{"formula": "orthorhombic K2MnO3", "sg": "Cmcm", "xc": "r²SCAN+U", "largest atomic moment [μB]": 2.40, "magnetisation [T]": 0.00, "lead of parallel spins over the best other order [meV per magnetic atom]": -11}
{"formula": "monoclinic Sr2LuOsO6", "sg": "P21/c", "xc": "r2SCAN meta-GGA", "largest atomic moment [μB]": 1.36, "magnetisation [T]": 0.00, "lead of parallel spins over the best other order [meV per magnetic atom]": -52}
{"formula": "hausmannite (manganese(II,III) oxide)", "expt.": "ordered moment 3.25 μB (hausmannite, for Mn, 4.7 K, octahedral B' site), saturation magnetisation 0.274 T (body-centred tetragonal, 0 K)", "xc": "r2SCAN meta-GGA", "largest atomic moment [μB]": 3.91, "magnetisation [T]": 0.00, "lead of parallel spins over the best other order [meV per magnetic atom]": -84}
{"formula": "L10 MnIr", "xc": "r2SCAN meta-GGA", "largest atomic moment [μB]": 3.42, "magnetisation [T]": 0.00, "size of the spin polarisation at Fermi level [%]": 0.00, "lead of parallel spins over the best other order [meV per magnetic atom]": -184}
{"formula": "MnNi5", "sg": "Cmmm", "xc": "r2SCAN meta-GGA", "largest atomic moment [μB]": 3.53, "magnetisation [T]": 1.24, "size of the spin polarisation at Fermi level [%]": 50, "lead of parallel spins over the best other order [meV per magnetic atom]": 54}
{"formula": "YNbGe", "sg": "P4/nmm", "xc": "r2SCAN meta-GGA", "largest atomic moment [μB]": 0.22, "magnetisation [T]": 0.13, "size of the spin polarisation at Fermi level [%]": 43, "lead of parallel spins over the best other order [meV per magnetic atom]": 7}
{"formula": "orthorhombic HfFeAl", "sg": "Cmcm", "xc": "r2SCAN meta-GGA", "largest atomic moment [μB]": 2.40, "magnetisation [T]": 0.36, "size of the spin polarisation at Fermi level [%]": 5, "lead of parallel spins over the best other order [meV per magnetic atom]": 6}
{"formula": "cubic CaMo2O4", "sg": "Fd-3m", "xc": "r²SCAN+U", "largest atomic moment [μB]": 1.77, "magnetisation [T]": 0.00, "lead of parallel spins over the best other order [meV per magnetic atom]": -81}
{"formula": "KMo2(P2O7)2", "sg": "P-1", "xc": "r²SCAN+U", "largest atomic moment [μB]": 1.77, "magnetisation [T]": 0.00, "lead of parallel spins over the best other order [meV per magnetic atom]": -1}
{"formula": "monoclinic lanthanum cobaltite", "sg": "C2/c", "expt.": "LaCoO3 (phase not stated): saturation moment per atom 0.14 μB (epitaxial film under tensile strain)", "xc": "HSE06 hybrid DFT", "largest atomic moment [μB]": 3.02, "magnetisation [T]": 0.41}
{"formula": "orthorhombic Rb2MnSe3", "sg": "Cmcm", "xc": "r2SCAN meta-GGA", "remark": "the magnetic order is undecided", "largest atomic moment [μB]": 3.24, "magnetisation [T]": 0.19, "size of the spin polarisation at Fermi level [%]": 97, "lead of parallel spins over the best other order [meV per magnetic atom]": 1}
{"formula": "cubic FeRh10B3", "sg": "Fm-3m", "xc": "r2SCAN meta-GGA", "largest atomic moment [μB]": 3.54, "magnetisation [T]": 0.54, "size of the spin polarisation at Fermi level [%]": 32, "lead of parallel spins over the best other order [meV per magnetic atom]": 100.1}
{"formula": "tetragonal Ti3Ge2", "sg": "P4/mbm", "xc": "r2SCAN meta-GGA", "remark": "the magnetic order is undecided", "largest atomic moment [μB]": 0.40, "magnetisation [T]": 0.00, "size of the spin polarisation at Fermi level [%]": 0.00, "lead of parallel spins over the best other order [meV per magnetic atom]": -5}
{"formula": "tetragonal Fe5CoGa2", "sg": "P-4m2", "xc": "revTPSS", "remark": "the magnetic order is undecided", "largest atomic moment [μB]": 2.48, "magnetisation [T]": 1.48, "size of the spin polarisation at Fermi level [%]": 23}
{"formula": "rhombohedral Fe12As5", "sg": "R32", "xc": "r2SCAN meta-GGA", "largest atomic moment [μB]": 2.99, "magnetisation [T]": 1.51, "size of the spin polarisation at Fermi level [%]": 39}
{"formula": "hexagonal ZrMn6Ga2Sn4", "sg": "P6/mmm", "xc": "r2SCAN meta-GGA", "largest atomic moment [μB]": 3.63, "magnetisation [T]": 1.02, "size of the spin polarisation at Fermi level [%]": 35, "lead of parallel spins over the best other order [meV per magnetic atom]": 14}
{"formula": "Ca2MnPt2", "sg": "Immm", "xc": "r2SCAN meta-GGA", "largest atomic moment [μB]": 4.08, "magnetisation [T]": 0.00, "size of the spin polarisation at Fermi level [%]": 0.00, "lead of parallel spins over the best other order [meV per magnetic atom]": -37}
{"formula": "monoclinic MnRuAs4", "sg": "P2/m", "xc": "r2SCAN meta-GGA", "largest atomic moment [μB]": 2.99, "magnetisation [T]": 0.00, "size of the spin polarisation at Fermi level [%]": 0.00, "lead of parallel spins over the best other order [meV per magnetic atom]": -57}
{"formula": "trigonal Al2VSe4", "sg": "P-3m1", "xc": "r²SCAN+rVV10", "largest atomic moment [μB]": 2.41, "magnetisation [T]": 0.00, "lead of parallel spins over the best other order [meV per magnetic atom]": -51}
{"formula": "spinel magnesium thiochromite", "xc": "HSE06 hybrid DFT", "largest atomic moment [μB]": 2.87, "magnetisation [T]": 0.53, "lead of parallel spins over the best other order [meV per magnetic atom]": 10}
{"formula": "monoclinic CrTiO4", "sg": "P21/c", "xc": "r2SCAN meta-GGA", "largest atomic moment [μB]": 1.77, "magnetisation [T]": 0.39, "lead of parallel spins over the best other order [meV per magnetic atom]": 9}
{"formula": "orthorhombic BiMn2SbO6", "sg": "Pnma", "xc": "r²SCAN+U", "largest atomic moment [μB]": 4.13, "magnetisation [T]": 0.00, "lead of parallel spins over the best other order [meV per magnetic atom]": -15}
{"formula": "orthorhombic MgScCrS4", "sg": "Imma", "xc": "r2SCAN meta-GGA", "largest atomic moment [μB]": 2.78, "magnetisation [T]": 0.00, "lead of parallel spins over the best other order [meV per magnetic atom]": -5}
{"formula": "cubic Ni2SnO4", "sg": "Fd-3m", "xc": "r²SCAN+U", "largest atomic moment [μB]": 1.70, "magnetisation [T]": 0.00, "lead of parallel spins over the best other order [meV per magnetic atom]": -4}